CuTiZr₂ (space group P4₂/mmc) / PET-MAD-S 1.6 (machine-learned potential) / mean atomic volume 18.5 Å3/atom
GaInN₂ (space group R3m) / r2SCAN / lowest Γ-point phonon frequency excluding acoustic modes (imaginary reported as negative) 64.04 1/cm